transition-state theory on optB88-vdW//r2SCAN+rVV10 (no better than guessing on published processes) predicts that the initial uptake of HfCl4 after the inhibitor isopropanol (100 Pa; a full layer wherever it stays) on clean W(110) vs. amorphous SiO₂ with 4.1 OH/nm² (partial pressure of the precursor: 10 Pa) (remark: r2SCAN+rVV10 missed its lab check on sticking probabilities; first steps on ideal surfaces, not a film's selectivity; one patch of a glass that a learned potential made; the limits are for a further step that takes 1 s or no time; the slab has a lower form; this approach missed its lab check on selectivity; uptake on SiO2 is rough; uptake on W(110) is rough) has a lower bound on the base-10 logarithm of the uptake rate on W(110) relative to SiO₂ at 250 °C of -11.8, a lower bound on the base-10 logarithm of the uptake rate on W(110) relative to SiO₂ at 350 °C of -12.7, an upper bound of log_10(r_W(110)/r_SiO₂), r = uptake rate, at 250 °C of -10.7 and an upper bound of log_10(r_W(110)/r_SiO₂), r = uptake rate, at 350 °C of -9.6.